Calculated properties

The etch step (*Ge)Ge(OH)3 + HCl(g) → *GeH + GeCl(OH)3(g) (HCl breaking the last Ge-Ge back bond) on H-Ge(111) surface with each top Ge atom singly terminated (1.25 nm² cell) was studied in r2SCAN+rVV10, where its Δμz per cell (TS − initial surface, z pointing out of the surface) equals -0.33 e Å, its Hirshfeld partial charge on the reacting chlorine in the transition state equals -0.23 e, its Hirshfeld partial charge on the reacting hydrogen in the transition state equals -0.02 e and its change in outward dipole moment per cell after the reaction step and removal of any gaseous product, relative to the surface before the step equals 0.08 e Å.